Simulation summary

ZnCd₂C₃N₆ (#12) (pressure: 16 GPa) was studied in N12, where its lowest zone-center optical phonon frequency (negative if imaginary) equals 78.56 cm-1.
Within PET-OMAD-S (machine-learned potential), RbCdSbBr3Cl3 (P1) is found to have a lowest zone-center optical phonon frequency (negative if imaginary) of 21.78 cm-1.
Within DFT (PBEsol), VNbWC₃ (#107) (+0.5% [100] uniaxial strain) is found to have a lowest zone-center optical phonon frequency (negative if imaginary) of 135.9 cm-1.
NaLi₂P (#225) was studied in PET-OMat-S (machine-learned potential), where its lowest zone-center optical phonon frequency (negative if imaginary) equals 180.5 cm-1.
In4AlPAs4 (R3m) was studied in DFT (r2SCAN), where its lowest zone-center optical phonon frequency (negative if imaginary) equals 35.10 cm-1.
KGaSiS4 (I-4) was studied in r²SCAN+D3(BJ), where its lowest zone-center optical phonon frequency (negative if imaginary) equals 81.36 cm-1, its direction-averaged optical dielectric constant equals 4.402, its directionally averaged long-wavelength refractive index equals 2.098 and its birefringence Δn (ne − no) equals -0.064.
HfMnRuRh (#216) was studied in DFT (r2SCAN), where its lowest zone-center optical phonon frequency (negative if imaginary) equals 156.3 cm-1.
copper(I) tetracyanoborate (#215) was studied in DFT (PBEsol), where its lowest zone-center optical phonon frequency (negative if imaginary) equals 89.27 cm-1, its direction-averaged optical dielectric constant equals 3.265, its directionally averaged long-wavelength refractive index equals 1.807 and its birefringence Δn (ne − no) equals 0.000.
Within GFN1-xTB (tight binding), TiIr₇ (#225) (ε_biax = +2% in the (001) plane) is found to have a lowest zone-center optical phonon frequency (negative if imaginary) of 70.25 cm-1.
Within HSE06+D3(BJ), AsFCl2 (Cm) (at 1.5 GPa) is found to have a lowest zone-center optical phonon frequency (negative if imaginary) of 77.30 cm-1.
AlB₃NAs₃ (#6) was studied in DFT (r2SCAN), where its lowest zone-center optical phonon frequency (negative if imaginary) equals -105.5 cm-1.
Cs₃SO₄Br (#215) was studied in SevenNet-0 (machine-learned potential), where its lowest zone-center optical phonon frequency (negative if imaginary) equals -55.25 cm-1.
BaSrB2Se5 (P1) was studied in DFT (r2SCAN), where its lowest zone-center optical phonon frequency (negative if imaginary) equals 43.79 cm-1, its direction-averaged optical dielectric constant equals 4.378 and its directionally averaged long-wavelength refractive index equals 2.092.
WMoPtAl (F-43m) (on the lattice of WMoNiAl) was studied in hybrid DFT (HSE06), where its lowest zone-center optical phonon frequency (negative if imaginary) equals 156.9 cm-1.
rhombohedral molybdenum disulfide ([1-100]–[0001] shear strain: +1.2%) was studied in r²SCAN+D3(BJ), where its lowest zone-center optical phonon frequency (negative if imaginary) equals 288.8 cm-1.
Within DFT (r2SCAN), CaLaLuZn (I4/mmm) is found to have a lowest zone-center optical phonon frequency (negative if imaginary) of 52.53 cm-1.
Rh2Co3Ni (C2/m) (+2% uniaxial strain along [001], other dimensions held) was studied in DFT (PBEsol), where its lowest zone-center optical phonon frequency (negative if imaginary) equals 124.0 cm-1.
β1-Cu₃Al (-1.5% [111] uniaxial strain) was studied in hybrid DFT (HSE06), where its lowest zone-center optical phonon frequency (negative if imaginary) equals 152.7 cm-1.
Within DFT (PBEsol), Pb₃S₂Te (#164) is found to have a lowest zone-center optical phonon frequency (negative if imaginary) of 41.60 cm-1, a mean κ_lat (T = 300 K) of 1.017 W/m-K, a κL (⊥ c, 300 K) of 1.025 W/m-K and an isotopically pure lattice thermal conductivity κ_pure at 300 K, averaged over x, y and z of 1.018 W/m-K.
Within rVV10, Pb2SnCl6 (R-3m) is found to have a lowest zone-center optical phonon frequency (negative if imaginary) of 20.85 cm-1.
Ca₄AsSeSCl (#119) (+0.5% [100] uniaxial strain) was studied in DFT (PBEsol), where its lowest zone-center optical phonon frequency (negative if imaginary) equals 89.35 cm-1.
Within HSE12, Zr₂Fe₂Al (#71) (-1.5% [100] uniaxial strain) is found to have a lowest zone-center optical phonon frequency (negative if imaginary) of 134.9 cm-1.
Within PET-OMat-S (machine-learned potential), AgNbSe₃ (#63) is found to have a lowest zone-center optical phonon frequency (negative if imaginary) of 20.20 cm-1.
full-Heusler MnCo₂Sn (ε_biax = +3% in the (001) plane) was studied in DFT (r2SCAN), where its lowest zone-center optical phonon frequency (negative if imaginary) equals 185.9 cm-1.